According to SevenNet-l3i5 (machine-learned potential), NiNbP2 (P63/mmc) has an incompressibility of 214 GPa. According to r²SCAN, Zn3CoTe4 (P-42m) has an incompressibility of 50 GPa. At the GGA-PBEsol level, AlInPd2Pt2Ti2 (P-4m2) shows an incompressibility of 179 GPa. At the SevenNet-0 (machine-learned potential) level, Sn3Ga2Ba (P6/mmm) shows an incompressibility of 38 GPa.